Calculated properties

Crystal; Space group; Case; expt.; Functional; Result
CsCl-type YSb; Pm-3m; -; YSb (cubic, Fm-3m): density = 5.97 g/cm³; r2SCAN meta-GGA; "density 6.361 g/cm³; mean distance to the nearest neighbour 3.293 Å; lattice constant a 3.803 Å; mean distance from the Y site to its 8 nearest neighbours 3.293 Å"
C10H12N4O5Se; P1; -; -; HSE06+D3; "density 1.908 g/cm³; mean distance to the nearest neighbour 1.158 Å; lattice constant a 5.241 Å; lattice constant b 7.129 Å; lattice constant c 8.945 Å; mean distance from the Se site to its 2 nearest neighbours 1.889 Å"
C₂H₆N₁₀S₂; P1̄, No. 2; -; -; HSE06+D3; "density 1.819 g/cm³; mean distance to the nearest neighbour 1.249 Å; lattice constant a 5.446 Å; lattice constant b 5.818 Å; lattice constant c 7.141 Å; mean distance from the S site to its first shell of neighbours 1.699 Å"
Mn3Fe3Pd2Ni4; P2/m; -; -; DFT (PBEsol); "density 8.894 g/cm³; mean distance to the nearest neighbour 2.493 Å; lattice constant a 7.445 Å; lattice constant b 2.644 Å; lattice constant c 7.879 Å; β of the conventional cell 110.1 °"
CdAg₃; P6₃/mmc, No. 194; -; -; r2SCAN meta-GGA; "density 10.07 g/cm³; mean distance to the nearest neighbour 2.921 Å; lattice constant a 5.879 Å; lattice constant c 4.802 Å; mean distance from the Cd site to its 12 nearest neighbours 2.944 Å"
Mg2SeTe; Cm; Cm order; -; HSE06 hybrid DFT; "density 3.559 g/cm³; mean distance to the nearest neighbour 2.642 Å; lattice constant a 14.23 Å; lattice constant b 8.781 Å; lattice constant c 10.43 Å; β of the conventional cell 133.0 °"
HfZrCu2Ga2; P-6m2; P-6m2 order with 25% unlike pairs; -; r2SCAN meta-GGA; "density 9.127 g/cm³; mean distance to the nearest neighbour 2.560 Å; lattice constant a 4.202 Å; lattice constant c 25.51 Å"
BaCoGa₆; P4/mmm, No. 123; -; -; r2SCAN meta-GGA; "density 6.686 g/cm³; mean distance to the nearest neighbour 2.630 Å; lattice constant a 4.304 Å; lattice constant c 8.240 Å; mean distance from the Co site to its 8 nearest neighbours 2.503 Å"
Ca2ZnO3; P-3m1; -; -; DFT (PBEsol); "density 4.405 g/cm³; mean distance to the nearest neighbour 2.278 Å; lattice constant a 3.282 Å; lattice constant c 7.824 Å; mean distance from the Zn site to its 6 nearest neighbours 2.216 Å"
MoPb₂S₄Se₂; P3̄m1, No. 164; -; -; r2SCAN+rVV10; "density 6.197 g/cm³; mean distance to the nearest neighbour 2.584 Å; lattice constant a 3.513 Å; lattice constant c 19.97 Å; mean distance from the Pb site to its 6 nearest neighbours 3.059 Å"
lead metastannate (PbSnO₃); C2/m, No. 12; -; PbSnO3 (phase not stated): density = 8.1 g/cm³; r2SCAN+rVV10; "density 8.167 g/cm³; mean distance to the nearest neighbour 2.097 Å; lattice constant a 14.23 Å; lattice constant b 3.249 Å; lattice constant c 7.557 Å; β of the conventional cell 119.5 °"
FeCo4Zn2Sn; P4/mmm; -; -; DFT (PBEsol); "density 9.380 g/cm³; mean distance to the nearest neighbour 2.471 Å; lattice constant a 4.047 Å; lattice constant c 5.847 Å; mean distance from the Co site to its 14 nearest neighbours 2.663 Å"
ScInPbCl₆; P312, No. 149; -; -; DFT (PBEsol); "density 3.488 g/cm³; mean distance to the nearest neighbour 2.601 Å; lattice constant a 7.028 Å; lattice constant c 6.452 Å; mean distance from the Cl site to its 3 nearest neighbours 2.826 Å"
PbAg2SnS4; Imma; -; -; r2SCAN meta-GGA; "density 6.588 g/cm³; mean distance to the nearest neighbour 2.720 Å; lattice constant a 7.721 Å; lattice constant b 7.902 Å; lattice constant c 11.07 Å; shortest distance from Pb to another atom 2.849 Å"
Zr₄Hg; C2/m, No. 12; -; -; r2SCAN meta-GGA; "density 8.289 g/cm³; mean distance to the nearest neighbour 3.053 Å; lattice constant a 10.95 Å; lattice constant b 3.303 Å; lattice constant c 7.755 Å; β of the conventional cell 126.2 °"
CuHg₂GaSe₃S; Cm, No. 8; Cm ordering, 50% unlike pairs; -; r2SCAN meta-GGA; "density 6.796 g/cm³; mean distance to the nearest neighbour 2.425 Å; lattice constant a 11.43 Å; lattice constant b 8.254 Å; lattice constant c 8.327 Å; β of the conventional cell 90.41 °"
MgCd₂Zn₃S₆; P3m1, No. 156; P3m1 ordering, 21% unlike pairs; -; HSE06 hybrid DFT; "density 3.979 g/cm³; mean distance to the nearest neighbour 2.402 Å; lattice constant a 3.961 Å; lattice constant c 39.16 Å"
CaAsP; Pna2₁, No. 33; -; -; HSE06 hybrid DFT; "density 2.795 g/cm³; mean distance to the nearest neighbour 2.485 Å; lattice constant a 10.50 Å; lattice constant b 5.273 Å; lattice constant c 6.265 Å; mean distance from the Ca site to its 4 nearest neighbours 2.906 Å"
La₂S₂HF; Pmmn, No. 59; -; -; HSE06 hybrid DFT; "density 5.339 g/cm³; mean distance to the nearest neighbour 2.552 Å"
In₇GaAs₄P₄; Pm, No. 6; -; -; r2SCAN meta-GGA; "density 5.110 g/cm³; mean distance to the nearest neighbour 2.537 Å; lattice constant a 7.288 Å; lattice constant b 4.210 Å; lattice constant c 13.95 Å; β of the conventional cell 99.96 °"
Cs₂NiBi₂; Cmcm, No. 63; -; -; HSE06 hybrid DFT; "density 6.120 g/cm³; mean distance to the nearest neighbour 3.037 Å; lattice constant a 7.974 Å; lattice constant b 14.86 Å; lattice constant c 6.799 Å; mean distance from the Ni site to its 4 nearest neighbours 2.621 Å"
AsSe; F-43m; at 4.5 GPa; AsSe (monoclinic, P21/c) at ambient pressure: density = 4.811 g/cm³; r2SCAN+D3(BJ); "density 4.757 g/cm³; mean distance to the nearest neighbour 2.594 Å; shortest distance from As to another atom 2.594 Å"
Ti₂Rh₂Co₂ZnAl; Fmm2, No. 42; -; -; r2SCAN meta-GGA; "density 8.104 g/cm³; mean distance to the nearest neighbour 2.553 Å; lattice constant a 8.466 Å; lattice constant b 8.472 Å; lattice constant c 11.70 Å"
Y₂O; I4₁/amd, No. 141; -; -; r2SCAN meta-GGA; "density 5.317 g/cm³; mean distance to the nearest neighbour 2.385 Å; lattice constant a 4.753 Å; lattice constant c 10.72 Å; mean distance from the Y site to its 3 nearest neighbours 2.418 Å"